Computed values

According to HSE06, indium-site magnesium in Cs₂RbInI₄ (P2/m, no. 10) (1 of 4 replaced) has a calculated widest gap in the density of states around E_F of 2.097 eV, a calculated energy gap between occupied and unoccupied states of 1.191 eV, a net spin magnetic moment per cell of 1 Bohr magnetons and a largest local spin magnetic moment μ_spin of 0.586 Bohr magnetons.